Relaxed structures from a DFT study of Mn on Ti's site at the top of the slip by 1/3[-12-10] on (10-10) in Ti (P63/mmc)

They can include metastable forms and reference structures, such as a clean host or a free molecule. Learned potentials proposed many of the starting structures, and made any amorphous part.

A guest at one site (MnTi143, net moment 1 μB), relaxed in r2SCAN with the slip held:
144
Lattice="5.8718 -9.2776 0 5.8718 9.2776 0 0.4404 0 23.0666" pbc="T T T"
Ti 5.873 -5.8 0.773
Ti 2.936 -1.16 0.772
Ti 5.872 -1.16 0.773
Ti 8.807 -1.16 0.773
Ti 2.936 3.48 0.772
Ti 5.872 3.48 0.773
Ti 8.807 3.479 0.773
Ti 5.873 8.119 0.773
Ti 4.405 -3.481 1.641
Ti 7.34 -3.477 1.644
Ti 1.469 1.16 1.639
Ti 4.405 1.16 1.64
Ti 7.338 1.16 1.648
Ti 10.271 1.16 1.643
Ti 4.405 5.801 1.641
Ti 7.34 5.796 1.644
Ti 4.403 -5.801 3.316
Ti 7.339 -5.798 3.311
Ti 1.467 -1.161 3.311
Ti 4.405 -1.162 3.306
Ti 7.339 -1.157 3.321
Ti 10.275 -1.158 3.316
Ti 4.405 3.482 3.306
Ti 7.339 3.476 3.321
Ti 5.872 -8.118 4.194
Ti 2.941 -3.486 4.202
Ti 5.873 -3.474 4.207
Ti 8.813 -3.472 4.202
Ti 2.941 1.16 4.193
Ti 5.86 1.16 4.212
Ti 8.803 1.16 4.219
Ti 5.873 5.794 4.207
Ti 5.867 -5.798 5.834
Ti 2.941 -1.171 5.827
Ti 2.941 3.49 5.827
Ti 5.867 8.117 5.834
Ti 5.872 -1.156 5.852
Ti 8.808 -1.161 5.857
Ti 5.872 3.476 5.852
Ti 8.808 3.481 5.857
Ti 1.477 1.16 6.729
Ti 4.42 -3.461 6.787
Ti 7.34 -3.491 6.772
Ti 4.373 1.16 6.795
Ti 7.32 1.16 6.791
Ti 10.283 1.16 6.775
Ti 4.42 5.78 6.787
Ti 7.34 5.811 6.772
Ti 4.43 -5.796 8.333
Ti 7.359 -5.83 8.332
Ti 7.326 -1.155 8.324
Ti 10.302 -1.162 8.333
Ti 1.487 -1.129 8.332
Ti 7.326 3.474 8.324
Ti 4.372 -1.13 8.392
Ti 4.372 3.45 8.392
Ti 2.933 -3.477 9.342
Ti 8.804 -3.481 9.342
Ti 5.842 -8.118 9.388
Ti 5.897 -3.467 9.413
Mn 2.867 1.16 9.389
Ti 8.823 1.16 9.371
Ti 5.897 5.786 9.413
Ti 5.911 1.16 9.511
Ti 4.833 -5.808 11
Ti 7.785 -5.802 10.994
Ti 1.913 -1.156 10.994
Ti 7.751 -1.172 10.973
Ti 10.705 -1.15 11
Ti 7.751 3.491 10.973
Ti 4.88 -1.164 11.079
Ti 4.88 3.483 11.079
Ti 6.297 -8.118 12.035
Ti 3.369 -3.483 12.028
Ti 9.241 -3.475 12.028
Ti 3.4 1.16 11.988
Ti 9.229 1.16 12.042
Ti 6.311 -3.489 12.073
Ti 6.339 1.16 12.121
Ti 6.311 5.808 12.073
Ti 6.307 -5.805 13.616
Ti 3.375 -1.156 13.605
Ti 6.328 -1.171 13.649
Ti 9.239 -1.164 13.602
Ti 3.375 3.475 13.605
Ti 6.328 3.49 13.649
Ti 9.239 3.483 13.602
Ti 6.307 8.124 13.616
Ti 4.837 -3.477 14.544
Ti 1.92 1.16 14.509
Ti 4.838 1.16 14.538
Ti 10.715 1.16 14.536
Ti 4.837 5.796 14.544
Ti 7.782 -3.489 14.55
Ti 7.786 1.16 14.573
Ti 7.782 5.808 14.55
Ti 4.839 -5.799 16.178
Ti 7.781 -5.807 16.179
Ti 1.909 -1.151 16.179
Ti 4.842 -1.159 16.185
Ti 7.787 -1.166 16.195
Ti 10.71 -1.16 16.178
Ti 4.842 3.478 16.185
Ti 7.787 3.486 16.195
Ti 6.311 -8.118 17.06
Ti 3.376 -3.475 17.076
Ti 6.311 -3.481 17.068
Ti 9.248 -3.483 17.076
Ti 3.377 1.16 17.067
Ti 6.312 1.16 17.072
Ti 9.252 1.16 17.081
Ti 6.311 5.8 17.068
Ti 6.311 -5.8 18.741
Ti 3.375 -1.157 18.746
Ti 6.312 -1.161 18.746
Ti 9.251 -1.161 18.749
Ti 3.375 3.477 18.746
Ti 6.312 3.48 18.746
Ti 9.251 3.481 18.749
Ti 6.311 8.12 18.741
Ti 4.845 -3.478 19.615
Ti 7.779 -3.48 19.614
Ti 1.907 1.16 19.61
Ti 4.845 1.16 19.613
Ti 7.78 1.16 19.615
Ti 10.717 1.16 19.615
Ti 4.845 5.798 19.615
Ti 7.779 5.799 19.614
Ti 4.845 -5.798 21.297
Ti 7.779 -5.8 21.295
Ti 1.907 -1.158 21.295
Ti 4.845 -1.159 21.297
Ti 7.78 -1.161 21.296
Ti 10.717 -1.16 21.297
Ti 4.845 3.479 21.297
Ti 7.78 3.48 21.296
Ti 6.311 -8.118 22.157
Ti 3.376 -3.479 22.157
Ti 6.313 -3.479 22.159
Ti 9.247 -3.479 22.157
Ti 3.376 1.16 22.156
Ti 6.314 1.16 22.158
Ti 9.247 1.16 22.158
Ti 6.313 5.798 22.159

A guest at one site (MnTi143, net moment 4.2 μB), relaxed in r2SCAN with the slip held:
144
Lattice="5.8718 -9.2776 0 5.8718 9.2776 0 0.4404 0 23.0666" pbc="T T T"
Ti 5.87 -5.798 0.772
Ti 2.937 -1.16 0.77
Ti 5.873 -1.16 0.783
Ti 8.807 -1.161 0.778
Ti 2.937 3.479 0.77
Ti 5.873 3.479 0.783
Ti 8.807 3.48 0.778
Ti 5.87 8.117 0.772
Ti 7.341 -3.474 1.644
Ti 1.47 1.16 1.642
Ti 4.403 1.16 1.646
Ti 10.273 1.16 1.644
Ti 7.341 5.794 1.644
Ti 4.402 -3.477 1.65
Ti 7.342 1.16 1.653
Ti 4.402 5.796 1.65
Ti 4.403 -5.798 3.317
Ti 7.341 -5.784 3.305
Ti 1.47 -1.175 3.305
Ti 4.4 -1.156 3.323
Ti 7.343 -1.153 3.331
Ti 10.275 -1.16 3.317
Ti 4.4 3.475 3.323
Ti 7.343 3.472 3.331
Ti 5.893 -8.118 4.179
Ti 2.94 -3.472 4.216
Ti 5.867 -3.48 4.206
Ti 8.811 -3.486 4.216
Ti 2.911 1.16 4.196
Ti 5.857 1.16 4.219
Ti 8.829 1.16 4.227
Ti 5.867 5.799 4.206
Ti 5.881 -5.828 5.849
Ti 5.867 -1.16 5.848
Ti 5.867 3.479 5.848
Ti 5.881 8.147 5.849
Ti 8.817 -1.164 5.852
Ti 2.922 -1.13 5.875
Ti 2.922 3.45 5.875
Ti 8.817 3.483 5.852
Mn 1.456 1.16 6.727
Ti 4.412 -3.468 6.772
Ti 7.325 -3.5 6.758
Ti 4.417 1.16 6.825
Ti 7.336 1.16 6.775
Ti 10.29 1.16 6.827
Ti 4.412 5.788 6.772
Ti 7.325 5.819 6.758
Ti 7.326 -5.787 8.303
Ti 1.454 -1.171 8.303
Ti 7.339 -1.155 8.309
Ti 7.339 3.474 8.309
Ti 4.385 -5.766 8.373
Ti 4.437 -1.171 8.407
Ti 10.257 -1.192 8.373
Ti 4.437 3.49 8.407
Ti 2.885 1.16 9.245
Ti 2.907 -3.468 9.326
Ti 8.779 -3.49 9.326
Ti 5.878 -8.118 9.352
Ti 5.906 -3.477 9.444
Ti 8.81 1.16 9.356
Ti 5.906 5.797 9.444
Ti 5.905 1.16 9.461
Ti 7.763 -5.812 10.926
Ti 1.891 -1.147 10.926
Ti 4.853 -5.8 11.04
Ti 7.753 -1.172 10.95
Ti 10.725 -1.158 11.04
Ti 7.753 3.491 10.95
Ti 4.879 -1.159 11.091
Ti 4.879 3.478 11.091
Ti 6.313 -8.118 12.038
Ti 3.365 -3.475 12.01
Ti 9.237 -3.483 12.01
Ti 3.377 1.16 11.973
Ti 9.219 1.16 12.036
Ti 6.327 -3.489 12.086
Ti 6.333 1.16 12.103
Ti 6.327 5.808 12.086
Ti 6.32 -5.808 13.621
Ti 3.363 -1.151 13.6
Ti 6.331 -1.163 13.644
Ti 9.235 -1.166 13.604
Ti 3.363 3.47 13.6
Ti 6.331 3.482 13.644
Ti 9.235 3.486 13.604
Ti 6.32 8.127 13.621
Ti 4.84 -3.476 14.534
Ti 1.912 1.16 14.532
Ti 4.84 1.16 14.534
Ti 10.709 1.16 14.528
Ti 4.84 5.795 14.534
Ti 7.785 -3.485 14.555
Ti 7.787 1.16 14.57
Ti 7.785 5.805 14.555
Ti 4.84 -5.799 16.173
Ti 7.783 -5.804 16.185
Ti 1.911 -1.154 16.185
Ti 4.84 -1.159 16.179
Ti 7.786 -1.164 16.196
Ti 10.711 -1.159 16.173
Ti 4.84 3.479 16.179
Ti 7.786 3.483 16.196
Ti 6.309 -8.118 17.063
Ti 3.379 -3.477 17.077
Ti 6.309 -3.48 17.068
Ti 9.251 -3.481 17.077
Ti 3.378 1.16 17.072
Ti 6.309 1.16 17.07
Ti 9.252 1.16 17.082
Ti 6.309 5.8 17.068
Ti 6.31 -5.8 18.742
Ti 3.377 -1.158 18.747
Ti 6.311 -1.161 18.746
Ti 9.251 -1.161 18.75
Ti 3.377 3.477 18.747
Ti 6.311 3.48 18.746
Ti 9.251 3.481 18.75
Ti 6.31 8.119 18.742
Ti 4.845 -3.478 19.618
Ti 7.779 -3.479 19.614
Ti 1.907 1.16 19.614
Ti 4.846 1.16 19.616
Ti 7.78 1.16 19.616
Ti 10.716 1.16 19.618
Ti 4.845 5.797 19.618
Ti 7.779 5.798 19.614
Ti 4.847 -5.799 21.299
Ti 7.779 -5.797 21.297
Ti 1.907 -1.161 21.297
Ti 4.844 -1.158 21.3
Ti 7.779 -1.159 21.299
Ti 10.718 -1.159 21.299
Ti 4.844 3.478 21.3
Ti 7.779 3.478 21.299
Ti 6.314 -8.118 22.161
Ti 3.377 -3.481 22.16
Ti 6.311 -3.476 22.163
Ti 9.249 -3.477 22.16
Ti 3.374 1.16 22.159
Ti 6.312 1.16 22.167
Ti 9.248 1.16 22.164
Ti 6.311 5.795 22.163

A guest at one site (MnTi143, net moment 1.1 μB), relaxed in r2SCAN with the slip held:
144
Lattice="5.8718 -9.2776 0 5.8718 9.2776 0 0.4404 0 23.0666" pbc="T T T"
Ti 5.873 -5.8 0.77
Ti 2.936 -1.161 0.769
Ti 5.872 -1.16 0.77
Ti 8.807 -1.159 0.77
Ti 2.936 3.48 0.768
Ti 5.872 3.479 0.77
Ti 8.807 3.478 0.77
Ti 5.873 8.118 0.77
Ti 4.405 -3.482 1.638
Ti 7.34 -3.475 1.641
Ti 1.469 1.16 1.636
Ti 4.405 1.16 1.636
Ti 7.339 1.16 1.646
Ti 10.273 1.16 1.641
Ti 4.405 5.802 1.637
Ti 7.34 5.795 1.641
Ti 4.403 -5.801 3.313
Ti 7.339 -5.797 3.307
Ti 1.467 -1.161 3.307
Ti 4.405 -1.162 3.301
Ti 7.34 -1.156 3.32
Ti 10.274 -1.157 3.313
Ti 4.405 3.481 3.301
Ti 7.34 3.476 3.32
Ti 5.873 -8.117 4.193
Ti 2.941 -3.486 4.199
Ti 5.871 -3.474 4.203
Ti 8.812 -3.472 4.199
Ti 2.94 1.159 4.19
Ti 5.86 1.159 4.209
Ti 8.805 1.16 4.217
Ti 5.87 5.794 4.202
Ti 5.868 -5.798 5.832
Ti 2.941 -1.171 5.822
Ti 5.869 -1.156 5.849
Ti 2.941 3.49 5.821
Ti 5.869 3.475 5.847
Ti 5.868 8.118 5.831
Ti 8.809 -1.159 5.855
Ti 8.81 3.479 5.856
Ti 1.48 1.16 6.732
Ti 4.418 -3.462 6.786
Ti 7.339 -3.486 6.765
Ti 4.373 1.159 6.79
Ti 7.32 1.159 6.786
Ti 10.288 1.161 6.778
Ti 4.417 5.782 6.785
Ti 7.337 5.805 6.763
Ti 4.43 -5.795 8.343
Ti 7.361 -5.824 8.315
Ti 7.327 -1.154 8.32
Ti 10.302 -1.163 8.34
Ti 1.488 -1.134 8.315
Ti 7.326 3.472 8.319
Ti 4.369 -1.132 8.39
Ti 4.37 3.451 8.386
Ti 2.926 -3.48 9.331
Ti 8.801 -3.477 9.337
Ti 5.841 -8.118 9.402
Ti 5.895 -3.46 9.415
Mn 2.875 1.159 9.375
Ti 8.827 1.161 9.368
Ti 5.895 5.778 9.413
Ti 5.913 1.159 9.508
Ti 4.838 -5.803 11.01
Ti 7.773 -5.81 10.97
Ti 7.755 -1.169 10.969
Ti 10.706 -1.155 11.005
Ti 1.901 -1.149 10.969
Ti 7.755 3.488 10.967
Ti 4.885 -1.158 11.079
Ti 4.883 3.478 11.076
Ti 6.293 -8.118 12.049
Ti 3.368 -3.478 12.017
Ti 9.239 -3.481 12.021
Ti 3.391 1.159 11.978
Ti 9.235 1.159 12.04
Ti 6.317 -3.488 12.07
Ti 6.341 1.161 12.117
Ti 6.315 5.808 12.068
Ti 6.31 -5.802 13.618
Ti 3.369 -1.154 13.598
Ti 6.329 -1.169 13.647
Ti 9.241 -1.164 13.598
Ti 3.37 3.472 13.599
Ti 6.328 3.489 13.646
Ti 9.24 3.484 13.598
Ti 6.309 8.121 13.617
Ti 4.837 -3.475 14.537
Ti 7.785 -3.486 14.549
Ti 1.918 1.159 14.514
Ti 4.836 1.159 14.531
Ti 10.712 1.16 14.542
Ti 4.836 5.794 14.538
Ti 7.785 5.806 14.547
Ti 7.788 1.16 14.569
Ti 4.838 -5.796 16.176
Ti 7.782 -5.807 16.177
Ti 1.909 -1.152 16.177
Ti 4.84 -1.158 16.18
Ti 7.789 -1.165 16.192
Ti 10.71 -1.162 16.176
Ti 4.841 3.477 16.18
Ti 7.788 3.485 16.192
Ti 6.31 -8.118 17.06
Ti 3.376 -3.474 17.074
Ti 6.311 -3.48 17.064
Ti 9.248 -3.484 17.074
Ti 3.377 1.16 17.065
Ti 6.311 1.16 17.066
Ti 9.252 1.16 17.08
Ti 6.311 5.799 17.064
Ti 6.311 -5.799 18.739
Ti 3.375 -1.157 18.744
Ti 6.311 -1.161 18.742
Ti 9.251 -1.162 18.746
Ti 3.375 3.476 18.744
Ti 6.311 3.479 18.742
Ti 9.25 3.481 18.746
Ti 6.311 8.119 18.739
Ti 4.845 -3.478 19.612
Ti 7.779 -3.479 19.611
Ti 1.907 1.16 19.608
Ti 4.845 1.16 19.61
Ti 7.78 1.16 19.612
Ti 10.717 1.16 19.614
Ti 4.845 5.798 19.612
Ti 7.779 5.799 19.611
Ti 4.845 -5.798 21.294
Ti 7.779 -5.8 21.292
Ti 1.907 -1.159 21.291
Ti 4.845 -1.16 21.294
Ti 7.78 -1.161 21.293
Ti 10.717 -1.161 21.294
Ti 4.844 3.478 21.294
Ti 7.78 3.48 21.293
Ti 6.311 -8.118 22.155
Ti 3.375 -3.479 22.154
Ti 6.313 -3.479 22.156
Ti 9.247 -3.479 22.154
Ti 3.376 1.16 22.153
Ti 6.314 1.16 22.155
Ti 9.247 1.16 22.155
Ti 6.313 5.798 22.155

A guest at one site (MnTi143, net moment 2.5 μB), relaxed in r2SCAN with the slip held:
144
Lattice="5.8718 -9.2776 0 5.8718 9.2776 0 0.4404 0 23.0666" pbc="T T T"
Ti 5.867 -5.799 0.78
Ti 2.934 -1.157 0.777
Ti 5.874 -1.16 0.781
Ti 8.806 -1.162 0.777
Ti 2.94 3.479 0.786
Ti 5.868 3.479 0.783
Ti 8.811 3.479 0.779
Ti 5.874 8.118 0.781
Ti 4.404 -3.472 1.649
Ti 7.34 1.16 1.646
Ti 10.275 1.152 1.649
Ti 7.34 5.798 1.646
Ti 7.34 -3.488 1.651
Ti 1.468 1.168 1.651
Ti 4.403 1.16 1.654
Ti 4.403 5.798 1.654
Ti 4.404 -5.799 3.313
Ti 7.336 -5.799 3.345
Ti 1.472 -1.156 3.312
Ti 4.402 -1.153 3.336
Ti 7.343 -1.164 3.312
Ti 10.274 -1.167 3.336
Ti 4.405 3.479 3.336
Ti 7.338 3.479 3.321
Ti 5.87 -8.121 4.21
Ti 2.934 -3.474 4.204
Ti 5.87 -3.476 4.21
Ti 8.801 -3.493 4.222
Ti 2.929 1.174 4.222
Ti 5.883 1.159 4.211
Ti 8.805 1.155 4.204
Ti 5.883 5.8 4.211
Ti 5.842 -5.799 5.844
Ti 8.794 -1.177 5.846
Ti 2.922 -1.143 5.846
Ti 8.809 3.479 5.834
Ti 5.891 -1.173 5.854
Ti 2.949 3.479 5.918
Ti 5.875 3.479 5.863
Ti 5.891 8.132 5.854
Ti 4.38 -3.458 6.765
Ti 7.333 -3.523 6.81
Ti 4.427 1.144 6.759
Ti 10.252 1.139 6.765
Ti 1.461 1.203 6.81
Ti 7.347 1.154 6.779
Ti 4.427 5.815 6.759
Ti 7.347 5.804 6.779
Ti 4.438 -5.799 8.294
Ti 1.474 -1.152 8.333
Ti 7.346 -1.167 8.333
Ti 10.271 -1.172 8.347
Ti 4.399 -1.147 8.347
Ti 4.391 3.479 8.341
Ti 7.376 3.479 8.344
Mn 7.279 -5.799 8.378
Ti 8.787 -3.536 9.33
Ti 2.915 1.216 9.33
Ti 5.85 -8.15 9.35
Ti 2.969 -3.469 9.402
Ti 5.85 -3.447 9.35
Ti 8.841 1.15 9.402
Ti 5.882 1.191 9.384
Ti 5.882 5.767 9.384
Ti 4.816 -5.799 10.949
Ti 7.804 -5.799 10.984
Ti 4.844 -1.153 10.998
Ti 7.773 -1.174 11.003
Ti 10.716 -1.166 10.998
Ti 1.901 -1.145 11.003
Ti 4.855 3.479 11.038
Ti 7.786 3.479 11.012
Ti 6.297 -8.11 12.03
Ti 6.297 -3.487 12.03
Ti 9.247 -3.487 12.03
Ti 3.376 1.168 12.03
Ti 3.38 -3.477 12.065
Ti 6.324 1.155 12.056
Ti 9.252 1.157 12.065
Ti 6.324 5.803 12.056
Ti 6.301 -5.799 13.607
Ti 6.311 -1.169 13.609
Ti 9.248 -1.17 13.607
Ti 3.376 -1.149 13.607
Ti 3.372 3.479 13.612
Ti 6.325 3.479 13.628
Ti 9.253 3.479 13.618
Ti 6.311 8.127 13.609
Ti 7.784 -3.485 14.538
Ti 1.912 1.165 14.538
Ti 4.845 1.164 14.538
Ti 4.845 5.795 14.538
Ti 4.84 -3.475 14.552
Ti 7.78 1.155 14.552
Ti 10.712 1.155 14.552
Ti 7.78 5.803 14.552
Ti 4.845 -5.799 16.184
Ti 7.777 -5.799 16.18
Ti 1.908 -1.156 16.179
Ti 4.844 -1.155 16.181
Ti 7.78 -1.164 16.179
Ti 10.716 -1.164 16.181
Ti 4.843 3.479 16.182
Ti 7.784 3.479 16.187
Ti 6.313 -8.12 17.073
Ti 3.377 -3.478 17.078
Ti 6.313 -3.477 17.073
Ti 9.247 -3.481 17.07
Ti 3.375 1.161 17.07
Ti 6.312 1.161 17.074
Ti 9.249 1.158 17.078
Ti 6.312 5.797 17.074
Ti 6.311 -5.799 18.746
Ti 3.375 -1.157 18.746
Ti 6.313 -1.16 18.746
Ti 9.247 -1.163 18.746
Ti 3.377 3.479 18.747
Ti 6.312 3.479 18.748
Ti 9.249 3.479 18.749
Ti 6.313 8.118 18.746
Ti 4.844 -3.477 19.618
Ti 7.78 -3.481 19.619
Ti 1.908 1.162 19.619
Ti 4.845 1.159 19.618
Ti 7.78 1.16 19.619
Ti 10.716 1.158 19.618
Ti 4.845 5.799 19.618
Ti 7.78 5.798 19.619
Ti 4.846 -5.799 21.298
Ti 7.779 -5.799 21.306
Ti 1.909 -1.16 21.299
Ti 4.844 -1.159 21.302
Ti 7.781 -1.159 21.299
Ti 10.716 -1.16 21.302
Ti 4.843 3.479 21.3
Ti 7.779 3.479 21.303
Ti 6.313 -8.119 22.165
Ti 3.377 -3.479 22.163
Ti 6.313 -3.478 22.165
Ti 9.248 -3.481 22.165
Ti 3.376 1.162 22.165
Ti 6.31 1.16 22.165
Ti 9.249 1.16 22.163
Ti 6.31 5.798 22.165

A guest at one site (MnTi143, net moment 4.1 μB), relaxed in r2SCAN with the slip held:
144
Lattice="5.8718 -9.2776 0 5.8718 9.2776 0 0.4404 0 23.0666" pbc="T T T"
Ti 5.871 -5.798 0.771
Ti 2.936 -1.16 0.769
Ti 5.873 -1.16 0.78
Ti 8.807 -1.16 0.776
Ti 2.936 3.48 0.769
Ti 5.873 3.479 0.78
Ti 8.807 3.479 0.776
Ti 5.871 8.117 0.771
Ti 4.402 -3.477 1.645
Ti 7.342 -3.475 1.641
Ti 1.471 1.16 1.646
Ti 4.401 1.16 1.643
Ti 10.275 1.16 1.642
Ti 4.402 5.797 1.645
Ti 7.342 5.794 1.641
Ti 7.341 1.16 1.651
Ti 4.403 -5.799 3.313
Ti 7.341 -5.782 3.309
Ti 1.469 -1.176 3.309
Ti 4.399 -1.155 3.317
Ti 7.344 -1.153 3.328
Ti 10.275 -1.159 3.313
Ti 4.399 3.474 3.317
Ti 7.344 3.473 3.328
Ti 5.89 -8.118 4.18
Ti 2.944 -3.475 4.213
Ti 5.865 -3.477 4.199
Ti 8.815 -3.483 4.213
Ti 2.912 1.16 4.199
Ti 5.857 1.16 4.212
Ti 8.826 1.16 4.221
Ti 5.865 5.796 4.199
Ti 5.873 -5.809 5.841
Ti 5.864 -1.155 5.843
Ti 5.864 3.474 5.843
Ti 5.874 8.129 5.841
Ti 8.817 -1.157 5.85
Ti 2.933 -1.142 5.87
Ti 2.933 3.462 5.87
Ti 8.817 3.477 5.85
Ti 7.326 -3.506 6.74
Mn 1.453 1.16 6.709
Ti 7.326 5.826 6.74
Ti 4.416 -3.472 6.771
Ti 4.412 1.16 6.821
Ti 7.33 1.16 6.763
Ti 10.294 1.16 6.822
Ti 4.416 5.791 6.771
Ti 7.326 -5.824 8.272
Ti 7.335 -1.164 8.298
Ti 1.454 -1.134 8.272
Ti 7.335 3.484 8.298
Ti 4.393 -5.773 8.381
Ti 4.434 -1.167 8.408
Ti 10.265 -1.185 8.381
Ti 4.434 3.487 8.408
Ti 2.909 -3.46 9.309
Ti 8.781 -3.498 9.309
Ti 2.901 1.16 9.266
Ti 8.807 1.16 9.33
Ti 5.862 -8.118 9.385
Ti 5.909 -3.489 9.445
Ti 5.909 5.809 9.445
Ti 5.896 1.16 9.454
Ti 7.758 -5.821 10.913
Ti 7.752 -1.171 10.937
Ti 1.886 -1.137 10.913
Ti 7.752 3.49 10.937
Ti 4.859 -5.804 11.064
Ti 4.88 -1.162 11.092
Ti 10.731 -1.155 11.064
Ti 4.88 3.481 11.092
Ti 3.356 -3.473 11.997
Ti 9.227 -3.485 11.997
Ti 3.377 1.16 11.99
Ti 9.221 1.16 12.021
Ti 6.329 -8.118 12.054
Ti 6.325 -3.488 12.089
Ti 6.337 1.16 12.1
Ti 6.325 5.808 12.089
Ti 6.326 -5.806 13.628
Ti 3.362 -1.156 13.601
Ti 6.33 -1.161 13.642
Ti 9.231 -1.165 13.601
Ti 3.362 3.476 13.601
Ti 6.33 3.481 13.642
Ti 9.231 3.485 13.601
Ti 6.326 8.126 13.628
Ti 4.839 -3.478 14.529
Ti 1.916 1.16 14.544
Ti 4.84 1.16 14.533
Ti 10.71 1.16 14.526
Ti 4.839 5.798 14.529
Ti 7.782 -3.483 14.554
Ti 7.787 1.16 14.566
Ti 7.782 5.802 14.554
Ti 4.839 -5.799 16.173
Ti 7.785 -5.801 16.189
Ti 1.913 -1.157 16.189
Ti 4.839 -1.16 16.177
Ti 7.786 -1.163 16.195
Ti 10.711 -1.159 16.173
Ti 4.839 3.479 16.177
Ti 7.786 3.482 16.195
Ti 6.31 -8.118 17.062
Ti 3.38 -3.478 17.075
Ti 6.308 -3.48 17.066
Ti 9.252 -3.48 17.075
Ti 3.379 1.16 17.075
Ti 6.31 1.16 17.068
Ti 9.252 1.16 17.079
Ti 6.308 5.799 17.066
Ti 6.31 -5.8 18.741
Ti 3.378 -1.159 18.747
Ti 6.31 -1.16 18.744
Ti 9.251 -1.161 18.748
Ti 3.378 3.479 18.747
Ti 6.31 3.48 18.744
Ti 9.251 3.48 18.748
Ti 6.31 8.119 18.741
Ti 4.845 -3.479 19.617
Ti 7.779 -3.479 19.611
Ti 1.908 1.16 19.613
Ti 4.846 1.16 19.616
Ti 7.78 1.16 19.614
Ti 10.716 1.16 19.616
Ti 4.845 5.798 19.617
Ti 7.779 5.798 19.611
Ti 4.846 -5.799 21.298
Ti 7.779 -5.796 21.295
Ti 1.907 -1.162 21.295
Ti 4.844 -1.158 21.299
Ti 7.779 -1.159 21.297
Ti 10.718 -1.159 21.298
Ti 4.844 3.478 21.299
Ti 7.779 3.479 21.297
Ti 6.316 -8.118 22.16
Ti 3.377 -3.481 22.157
Ti 6.311 -3.477 22.16
Ti 9.249 -3.477 22.157
Ti 3.373 1.16 22.158
Ti 6.313 1.16 22.164
Ti 9.248 1.16 22.161
Ti 6.311 5.796 22.16
